First-principles data

Formula & Space group & System & Functional & Curie-Weiss temperature by the fit to orders [K] & Magnon bandwidth by the fit to orders [meV] & Magnon speed by the fit to orders [km/s] & measured \\
\hline
manganese monoxide (MnO) & P6$_3$/mmc & transition: Néel & r²SCAN+U fit to orders & -468 & 33 & 12.0 & MnO (fcc, Fm-3m): Curie-Weiss temperature -610 K \\